Computed values

crystal  space group  case  method  remark  mh* (harmonic average over directions) [m_e]
Ba2TiSnO6  No. 123  at 4 GPa  PBE+U  doubtful  1.070
Mo2S2SeTe  P3m1  -  LDA  -  1.025